DFT results

We ran r²SCAN on Si-terminated fluorite NiSi2(111) with one adsorbed Si atom per cell (cut with its top layer 0.78 Å above the next (Ni) layer, 151 Å² surface cell) and found that its average Ni–Si bond length between deposited atoms and the substrate is 2.45 angstrom and its average Si(ads)–Si(substrate) bond distance is 2.48 angstrom.